DFT results

formula, space group, functional, result
monoclinic PbHg2Zn3Se6, Cm, PET-MAD-S 1.6 (machine-learned potential), shear modulus (Hill average) 10.73 GPa; Young's modulus (Hill average) 28.82 GPa; highest zone-centre vibration of the computed cell 213.2 cm⁻¹; Poisson's ratio (Hill average) 0.342; longitudinal speed of sound in a polycrystal 2.604 km/s; transverse speed of sound in a polycrystal 1.275 km/s
trigonal Ti2NbAl3, P-3m1, MACE-MPA-0 (machine-learned potential), shear modulus (Hill average) 42.92 GPa; Young's modulus (Hill average) 115.4 GPa; elastic constant C11 198.2 GPa; elastic constant C12 123.5 GPa; elastic constant C13 43.40 GPa; elastic constant C33 292.0 GPa